Within MACE-MPA-0 (machine-learned potential), MnFe3 (space group Pm-3m) (remark: without LO-TO splitting) is found to have a highest Γ-point phonon frequency of 162 cm^-1. Within Stillinger-Weber (force field), CdS2Se2Zn3 (space group P3m1) is found to have a B0 of 73 GPa. BaHgP2Sr (space group Cmc21) was studied in DFT (PBEsol), where its B0 equals 47 GPa. BO6RuSr2 (space group Fm-3m) was studied in HSE12s (remark: not the ground state), where its theoretical band gap Eg equals 1.80 eV. Within PET-MAD-S 1.6 (machine-learned potential), S8SnTiWZr (space group P-1) is found to have a ΘD (elastic) of 286.1 K. Within DFT (PBEsol), AlGa2Ir3 (space group P4/mmm) is found to have a mean density of states in a window of roughly ±0.2 eV centred on EF of 0.372 states/eV per atom, an isotropic shear modulus μ (Hill approximation) of 72.89 GPa, a VRH Young's modulus of 199.0 GPa, an elastic stiffness constant C11 of 327.5 GPa, an elastic stiffness constant C12 of 190.1 GPa and an elastic stiffness constant C13 of 216.4 GPa. Within evGW0@PBEsol, CaCdHP (space group P63mc) is found to have a theoretical band gap Eg of 2.33 eV. F4LaTe4Y3 (space group P2/m) was studied in PET-MAD-S 1.6 (machine-learned potential) (remark: doubtful: the cell and its end members may not have kept one structure), where its mixing energy relative to LaTeF and YTeF in the R-3m structure equals 47.80 meV atom⁻¹. CuOSeY (space group P4/nmm) (under 7.5 GPa pressure) was studied in DFT (PBEsol), where its V/N equals 14.7 Å³ per atom. δ-Al3Ni2 (space group P-3m1) (-3% strain along [11-20], no Poisson relaxation) was studied in DFT-LDA, where its mean density of states in a window of roughly ±0.2 eV centred on EF equals 0.255 states/eV per atom, its total energy per atom referenced to zero strain equals 10.56 meV atom⁻¹ and its uniaxial normal stress (compression negative) equals -8.908 GPa. Within r2SCAN-L, Nb4TaCN4 (space group P-6m2) is found to have a V/N of 11.0 Å³ per atom. AsO5Ta (space group P4/nmm) was studied in r2SCAN+D3(BJ), where its electron effective mass m* equals 0.89 m0.